{"formula": "Hg2Zn3S2Te3", "sg": "R3m, no. 160", "xc": "PET-OMAD-S (machine-learned potential)", "shear modulus (Hill average) [GPa]": 18.29, "Young's modulus (Hill average) [GPa]": 48.95, "elastic constant C11 [GPa]": 76.70, "elastic constant C12 [GPa]": 36.43, "elastic constant C13 [GPa]": 33.54, "elastic constant C33 [GPa]": 96.18}